Calculated properties

Compound & System & Theory & Remark & Result \\
\hline
amorphous In-Ga-Zn-O (In:Ga:Zn = 10:1:1) & hydroxyl's O at interstitial H (charge +1) & LAK ΔSCF on r2SCAN geometries & a learned potential made the glass; some sites aren't minima in HSE06; some sites include a lasting rearrangement of the glass & dispersion (1 s.d.) of oxygen 1s core-level shifts among 28 sites 0.40 eV \\
amorphous GaZnO_x (Ga/Zn = 2/1) & hydroxyl's O at interstitial H (charge -1; with two electrons trapped on metals) & LAK ΔSCF on r2SCAN geometries & a learned potential made the glass; some sites may ionize in a larger cell; some sites aren't minima in HSE06; most sites include a lasting rearrangement of the glass & dispersion (1 s.d.) of oxygen 1s core-level shifts among 34 sites 0.51 eV \\
amorphous GaZnO_x (Ga/Zn = 5/1) & O atom (of those within 4 Å) whose 1s level changes most at an O vacancy (charge +2) & HSE06 ΔSCF on r2SCAN geometries & not checked against measurements; a learned potential made the glass; some sites include a lasting rearrangement of the glass & dispersion (1 s.d.) of oxygen 1s core-level shifts among 35 sites 0.50 eV \\
amorphous In-Ga-Zn-O (In:Ga:Zn = 3:1:1) & O atom (of those within 4 Å) whose 1s level changes most at interstitial H (charge -1) & HSE06 ΔSCF on r2SCAN geometries & not checked against measurements; a learned potential made the glass; some sites aren't minima in HSE06; some sites include a lasting rearrangement of the glass; most sites probably have a lower form & dispersion (1 s.d.) of oxygen 1s core-level shifts among 32 sites 0.41 eV \\
amorphous GaZnO_x (Ga/Zn = 1/1) & hydroxyl's O at interstitial H (charge +1) & LAK ΔSCF on r2SCAN geometries & a learned potential made the glass; some sites include a lasting rearrangement of the glass & dispersion (1 s.d.) of oxygen 1s core-level shifts among 32 sites 0.35 eV \\
amorphous InGaO_x (In/Ga = 1/2) & O atom (of those within 4 Å) whose 1s level changes most at an O vacancy (charge +2) & HSE06 ΔSCF on r2SCAN geometries & not checked against measurements; a learned potential made the glass; some sites include a lasting rearrangement of the glass & dispersion (1 s.d.) of oxygen 1s core-level shifts among 37 sites 0.43 eV \\
amorphous InZnO_x (In/Zn = 1/3) & O atom (of those within 4 Å) whose 1s level changes most at interstitial H (charge -1) & HSE06 ΔSCF on r2SCAN geometries & not checked against measurements; a learned potential made the glass; some sites may ionize in a larger cell; some sites aren't minima in HSE06; some sites include a lasting rearrangement of the glass; most sites probably have a lower form & dispersion (1 s.d.) of oxygen 1s core-level shifts among 28 sites 0.34 eV \\
amorphous In-Ga oxide (In:Ga = 2:1) & O atom (of those within 4 Å) whose 1s level changes most at an O vacancy holding one H (charge -1; with two electrons trapped on metals) & LAK ΔSCF on r2SCAN geometries & not checked against measurements; a learned potential made the glass; most sites may ionize in a larger cell; some sites aren't minima in HSE06; some sites include a lasting rearrangement of the glass; most sites are probably less stable than at charge +1 & dispersion (1 s.d.) of oxygen 1s core-level shifts among 23 sites 0.43 eV \\